First-principles data

Within r2SCAN ΔSCF on r2SCAN+rVV10 geometries, a surface Hf atom (bonded to 6 O, and to O of the adsorbate; 1.6 Å below the adsorbate-free surface's top heavy atom) beside intact adsorbed benzaldehyde on monoclinic HfO₂(1̄11) hydroxylated to 2.3 bridged and 2.3 terminal OH groups/nm² (θ = 0.76 nm⁻²) (remark: its lab check passed, but had no case like this; less sure for a transition metal in a compound) is found to have a Hf 4f7/2 binding energy shift relative to the substrate peak of 0.31 eV, a Hf 4f7/2 XPS shift due to initial-state effects, measured from the substrate's own peak of 0.21 eV and a screening component of the substrate-referenced hafnium 4f7/2 binding-energy shift of 0.10 eV.